With r2SCAN+rVV10, we obtain for substitutional Ru on the Mo site in freestanding 2H-MoSe$_2$ monolayer (remark: such values missed their lab check) a transition level above valence band (0/-1) of 1.57 eV, a transition level below conduction band (0/-1) of 0.00 eV and a transition level relative to the vacuum level (0/-1) of -4.01 eV.
With DFT (r2SCAN), we obtain for an extra Li atom in hydrogenated amorphous silicon carbonitride (SiCN:H) with 21% H (mean over cells' lowest sites) (remark: not checked against measurements; the glass is a bond-switching model; the guest binds to a flaw of the glass in some cells; charge or spin leaves the guest in some cells) a transition level above valence band (+1/0) of 1.54 eV.
With hybrid DFT (HSE06), we obtain for P on Si's site next to a vacancy of C in 4H-SiC in P63mc (in its lowest form at each charge) (remark: its two charges lie on unlike sites or axes; not checked against measurements) a transition level above valence band (+1/0) of 2.15 eV, a pressure coefficient of the transition level's height above the valence band (+1/0) of -1 meV/GPa and a pressure coefficient of the transition level's depth below the conduction band (+1/0) of 3 meV/GPa.
Calculations on Li on In's site in bixbyite In2O3 in Ia-3 (on the 24d site with 6 O neighbours at a mean 2.19 Å) with hybrid DFT (HSE06) (remark: the host's gap may be too narrow) yield a transition level above valence band (0/-2) of 1.71 eV and a transition level below conduction band (0/-2) of 0.89 eV.
Calculations on Se adatom on a freestanding GaSe monolayer with hybrid DFT (HSE06) (remark: the defect holds the carrier little better than the perfect sheet does; such values missed their lab check) yield a transition level above valence band (+2/+1) of -0.39 eV, a transition level below conduction band (+2/+1) of 3.24 eV and a transition level relative to the vacuum level (+2/+1) of -6.70 eV.
Calculations on F$_{\mathrm{i}}$ in monoclinic hafnium dioxide in P2$_1$/c (net spin 2 μB at charge +1 and 1 μB at charge 0, in a metastable form at charge 0) with hybrid DFT (HSE06) (remark: the same atoms are lower as another defect) yield a transition level above valence band (+1/0) of 0.61 eV and a transition level below conduction band (+1/0) of 5.11 eV.
With DD-RSH-CAM, we obtain for Cd$_{\mathrm{Si}}$ in sinoite (disilicon dinitride oxide) (remark: the host's gap may be too wide) a transition level above valence band (+2/0) of 1.70 eV, a transition level below conduction band (+2/0) of 6.41 eV, a transition level above valence band (0/-1) of 2.33 eV, a transition level below conduction band (0/-1) of 5.78 eV, a transition level above valence band (-1/-2) of 3.08 eV and a transition level below conduction band (-1/-2) of 5.03 eV.
With hybrid DFT (HSE06), we obtain for P$_{\mathrm{Se}}$ in γ-indium monoselenide (on the 3a site with 3 In neighbours at a mean 2.65 Å) (remark: may be too deep; not checked against measurements) a transition level above valence band (0/-1) of 0.15 eV and a transition level below conduction band (0/-1) of 1.01 eV.
With DD-RSH-CAM, we obtain for Co$_{\mathrm{i}}$ in wurtzite zinc(II) oxide in P6$_3$mc (remark: a lower state may be missing; less sure for a partly filled d or f shell; the host's gap may be too wide; this method missed its lab check) a transition level above valence band (+3/+2) of 0.59 eV and a transition level below conduction band (+3/+2) of 3.36 eV.
With hybrid DFT (HSE06), we obtain for amorphous indium gallium oxide (In:Ga = 1:5 in atomic ratio) with interstitial oxygen (at a site where it rests at charge 0 as a peroxide ion, with O bonded to Ga at 1.97 Å, Ga at 2.01 Å, and O bonded to Ga at 1.92 Å, Ga at 2.02 Å) (remark: a learned potential made the glass; not checked against measurements, and a related check on crystals missed; one site in one model) a transition level above valence band (0/-2) of 1.76 eV.
With r2SCAN with HSE06 band edges, we obtain for Ca on Si's site in zinc-blende GeSi in F-43m (remark: a charge may not be stable) a transition level above valence band (-1/-2) of 0.72 eV and a transition level below conduction band (-1/-2) of 0.37 eV.
Calculations on interstitial Si in h-BN in P63/mmc with DD-RSH-CAM (remark: a lower state may be missing; this method missed its lab check) yield a transition level above valence band (-2/-3) of 6.28 eV and a transition level below conduction band (-2/-3) of 0.45 eV.
With r2SCAN+rVV10 with HSE06 band edges + a hydrogenic model with r2SCAN's band mass, we obtain for interstitial Cu in alpha-GeTe in R3m (remark: a lower state may be missing; spin-orbit coupling matters here, and is left out; less sure for a partly filled d or f shell; this method missed its lab check) a transition level above valence band (+1/0) of 0.72 eV and a transition level below conduction band (+1/0) of 0.00 eV.
Calculations on C on Si's site next to interstitial H in beta-Si3N4 in P63/m (net spin 1 μB at charge -2 and 0 μB at charge -3, in a metastable form at charge -2) with hybrid DFT (HSE06) (remark: one charge is never the lowest (negative U)) yield a transition level above valence band (-2/-3) of 3.77 eV and a transition level below conduction band (-2/-3) of 2.00 eV.
With r2SCAN with HSE06 band edges, we obtain for As$_{\mathrm{i}}$ in GeSi$_3$ in P$\bar{4}$m2 (an ordered alloy) (remark: a lower state may be missing; a charge may not be stable; this method missed its lab check) a transition level above valence band (+1/0) of 0.45 eV, a transition level below conduction band (+1/0) of 0.48 eV, a transition level above valence band (0/-1) of 0.60 eV and a transition level below conduction band (0/-1) of 0.32 eV.
With DD-RSH-CAM, we obtain for La$_{\mathrm{Ta}}$ in B-tantalum(V) oxide in C2/c (remark: less sure for a partly filled d or f shell; the carriers may be the host's own; a charge may not be stable) a transition level above valence band (+4/+3) of 1.26 eV, a transition level below conduction band (+4/+3) of 4.40 eV, a transition level above valence band (+3/+2) of 1.60 eV and a transition level below conduction band (+3/+2) of 4.06 eV.
With r2SCAN with HSE06 band edges, we obtain for interstitial As in ZrO2 in Pca21 (remark: a lower state may be missing; the host's gap may be too narrow) a transition level above valence band (+3/+1) of 3.08 eV and a transition level below conduction band (+3/+1) of 2.41 eV.
With HISS, we obtain for interstitial Rh in alpha-Al2O3 in R-3c (net spin 0 μB at charge +3 and 1 μB at charge +2, in a metastable form at charge +3) (remark: this method missed its lab check) a transition level above valence band (+3/+2) of 3.79 eV and a transition level below conduction band (+3/+2) of 5.66 eV.
Calculations on interstitial P in B4C in Cm with r2SCAN with HSE06 band edges (remark: a lower state may be missing; a charge may not be stable; the host's gap may be too narrow) yield a transition level above valence band (-1/-3) of 3.56 eV and a transition level below conduction band (-1/-3) of 0.23 eV.
Calculations on substitutional O on the Se site in a freestanding puckered GeSe monolayer with r2SCAN+rVV10 + SOC (remark: one charge is never the lowest in HSE06 (negative U); such values missed their lab check) yield a transition level above valence band (0/-1) of 1.76 eV, a transition level below conduction band (0/-1) of -0.19 eV and a transition level relative to the vacuum level (0/-1) of -3.21 eV.
Calculations on As$_{\mathrm{i}}$ in α-quartz silicon dioxide in P3$_2$21 with DD-RSH-CAM (remark: a lower state may be missing; a charge may not be stable; the host's gap may be too wide; this method missed its lab check) yield a transition level above valence band (-1/-2) of 9.31 eV, a transition level below conduction band (-1/-2) of 1.62 eV, a transition level above valence band (-2/-3) of 9.46 eV and a transition level below conduction band (-2/-3) of 1.46 eV.
Calculations on a vacancy of S in free-standing monolayer PdS2 (pentagonal) with r2SCAN+rVV10 + SOC (remark: such values missed their lab check) yield a transition level above valence band (-1/-2) of 2.15 eV, a transition level below conduction band (-1/-2) of -0.73 eV and a transition level relative to the vacuum level (-1/-2) of -3.60 eV.
With hybrid DFT (HSE06), we obtain for Be on Al's site in InAl7N8 in Cm (an ordered alloy, on the 4b site with 4 N neighbours at a mean 1.89 Å) (remark: the host's gap may be too narrow; not checked against measurements) a transition level above valence band (0/-1) of 1.00 eV and a transition level below conduction band (0/-1) of 3.55 eV.
With r2SCAN+rVV10, we obtain for Bi substitutional at the Ga site of freestanding single-layer GaS (remark: such values missed their lab check) a transition level above valence band (+2/+1) of -0.12 eV, a transition level below conduction band (+2/+1) of 2.92 eV, a transition level relative to the vacuum level (+2/+1) of -6.61 eV, a transition level above valence band (+1/0) of 0.47 eV, a transition level below conduction band (+1/0) of 2.33 eV and a transition level relative to the vacuum level (+1/0) of -6.02 eV.
With r2SCAN+rVV10, we obtain for V_Si point defect in a suspended WSi$_2$N$_4$ monolayer (remark: an unsure charge correction; such values missed their lab check) a transition level above valence band (-1/-2) of 0.85 eV, a transition level below conduction band (-1/-2) of 1.40 eV and a transition level relative to the vacuum level (-1/-2) of -4.37 eV.
With DD-RSH-CAM, we obtain for S$_{\mathrm{F}}$ in rutile magnesium fluoride (remark: a charge may not be stable; the carriers may be the host's own; the host's gap may be too wide; this method missed its lab check) a transition level above valence band (+4/+3) of 3.72 eV and a transition level below conduction band (+4/+3) of 10.49 eV.
Calculations on F$_{\mathrm{i}}$-H$_{\mathrm{i}}$ in InGaZnO$_4$ (IGZO) in P2/m (with its cations ordered, net spin 1 μB at charge +1 and 0 μB at charge 0) with DFT (r2SCAN) (remark: the same atoms are lower as another defect; one charge would lose its carrier to a band; this method missed its lab check) yield a transition level above valence band (+1/0) of -0.16 eV and a transition level below conduction band (+1/0) of 1.95 eV.
Calculations on F$_{\mathrm{N}}$-V$_{\mathrm{Ga}}$ in wurtzite gallium(III) nitride in P6$_3$mc (net spin 2 μB at charge +1 and 1 μB at charge 0) with HISS (remark: the spin is unsure; this method missed its lab check) yield a transition level above valence band (+1/0) of 1.55 eV and a transition level below conduction band (+1/0) of 2.51 eV.
Calculations on Mo on Li's site in ferroelectric LiNbO3 in R3c with DD-RSH-CAM (remark: less sure for a partly filled d or f shell; a charge may not be stable) yield a transition level above valence band (0/-1) of 5.35 eV and a transition level below conduction band (0/-1) of 0.94 eV.
Calculations on Zn$_{\mathrm{Sb}}$ in tellurantimony (antimony tritelluride) with r2SCAN+rVV10 with HSE06 band edges + a hydrogenic model with r2SCAN's band mass (remark: an unsure finite-size correction; spin-orbit coupling matters here, and is left out; this method missed its lab check) yield a transition level above valence band (0/-1) of 0.00 eV and a transition level below conduction band (0/-1) of 0.43 eV.
In experiments on GaAs (F-43m), the defect level above the valence band is 0.35 eV (single crystal, for Ni, acceptor, Ni3+/Ni2+, Ga site, Hall effect vs temperature) and the defect level below the conduction band is 0.4 eV (for Ni, 0 K, second acceptor level, substitutional, DLTS). Calculations on Ni$_{\mathrm{Ga}}$ in ZB gallium(III) arsenide (net spin 2 μB at charge -1 and 1 μB at charge -2) with DD-r2SCAN yield a transition level above valence band (-1/-2) of 1.33 eV and a transition level below conduction band (-1/-2) of 0.01 eV.
With r2SCAN+rVV10, we obtain for an adatom of W on free-standing monolayer WS2 (2H) under 2% biaxial compression (remark: the same atoms are lower as another defect; such values missed their lab check) a transition level above valence band (+1/0) of 0.57 eV, a transition level below conduction band (+1/0) of 1.54 eV, a transition level relative to the vacuum level (+1/0) of -5.30 eV, a transition level above valence band (0/-1) of 2.16 eV, a transition level below conduction band (0/-1) of -0.05 eV and a transition level relative to the vacuum level (0/-1) of -3.71 eV.